At the r²SCAN+U level, the Vac_O^× defect in MnAlSiO5 (No. 58) (O-rich) shows an E_form of 3.76 eV.
At the r²SCAN+rVV10 level, SrSc2O4 (No. 63) shows a DOS effective mass of electrons m_de of 0.85 m_0, a valence-band DOS effective mass of 5.55 m_0, a minimum energy separation to the next conduction band for states near the CBM of 0.24 eV, a smallest principal value of the conduction-band effective mass tensor of 0.50 m_0, a maximum directional electron effective mass of 1.53 m_0 and a splitting between the spin-up and spin-down conduction band minima of 0.00 eV.
At the r2SCAN meta-GGA level, Sr2Pt4In3 (No. 64) shows a net spin moment of 0.00 μB/atom.
At the r²SCAN+rVV10 level, a (01-2)-oriented surface of NiV9O15 (No. 2) shows a work function of 3.95 eV.
According to r2SCAN meta-GGA, CaSeO3 (P21/c) has a shear modulus G of 36 GPa and a Young modulus of 91 GPa.
At the r²SCAN+rVV10 level, SrPd4Al8 (I4/mmm) shows a degree of elongation of the equilibrium particle shape of 1, a flatness of the equilibrium crystal shape of 1.02, a dominant facet family's share of the equilibrium crystal shape (ECS) area of 21 %, a weighted surface energy of the Wulff shape of 1.53 J/m², a formation energy of a 5 nm nanoparticle of -0.475 eV atom⁻¹ and a Wulff shape sphericity Ψ of 0.97.
At the r²SCAN+U level, W2O2(PO4)(P2O7) (No. 14) shows a ρ of 3.95 g cm⁻³ and an energy relative to the most stable decomposition products of 4 meV per atom.
According to HSEsol, Pb7ZnGa16Te16Se16 (No. 1) has an atomic volume of 28.7 Å³ per atom.